Calculated properties

magnesium niobium oxide MgNb2O6 (P2_1/c, No. 14) / HLE17 (remark: doubtful) / hole conductivity effective mass (directional harmonic mean) 3.851 m_e